Computed values

Calculations on [Hf(NO$_3$)(OH)$_3$(H$_2$O)$_3$] in aqueous solution (capped octahedral, singlet, ligand bound by 1 O; ligand, in any protonation state: nitrate) with B3LYP-D4/C-PCM with no outer waters yield a bond length between Hf and the ligand O atom of 2.359 Å, a minimum Hf–OH bond distance of 2.030 Å, a maximum Hf–OH bond distance of 2.035 Å, a length of the shortest Hf–OH₂ bond of 2.298 Å and a longest Hf–OH2 bond length of 2.335 Å.
Calculations on [Hf(O$_2$)(OH)$_4$(H$_2$O)]²⁻ dissolved in water (distorted pentagonal bipyramidal, singlet, ligand bound by 2 O; ligand, in any protonation state: peroxide) with B3LYP-D4/C-PCM with no outer waters yield a bond length between Hf and the ligand O atom of 2.089 Å, a minimum Hf–OH bond distance of 2.121 Å, a maximum Hf–OH bond distance of 2.140 Å and a hafnium–water bond length of 2.450 Å.